Simulation summary

CsCuSe in Cmcm, neutral native cesium interstitial, supercell size: 36 atoms
functional: r2SCAN
largest shift of a host atom: 0.648 Å

ordered Sc₀.₁₂₅In₀.₁₂₅Al₀.₇₅N in C2/m, neutral oxygen interstitial, supercell size: 32 atoms
functional: r2SCAN
largest shift of a host atom: 0.554 Å

Pt₉CuSn₂ in P4/mmm, neutral oxygen interstitial, supercell size: 24 atoms
functional: r2SCAN
largest shift of a host atom: 0.323 Å

Rh₃In₄ in R3̄m, neutral native indium interstitial, supercell size: 28 atoms
functional: r2SCAN
largest shift of a host atom: 3.015 Å

filled skutterudite LaPt₄Ge₁₂, neutral carbon interstitial, supercell size: 34 atoms
functional: r2SCAN
largest shift of a host atom: 0.637 Å

TlMnVCl6 in P312, neutral Cu interstitial, 27-atom cell
functional: r2SCAN
largest shift of a host atom: 0.472 Å

CaY₃Ag₄ in P4/mmm, neutral carbon interstitial, supercell size: 32 atoms
functional: r2SCAN
largest shift of a host atom: 0.361 Å

K₃NiO₂ in P4₂/mnm, neutral native oxygen interstitial, supercell size: 24 atoms
functional: r2SCAN
largest shift of a host atom: 0.335 Å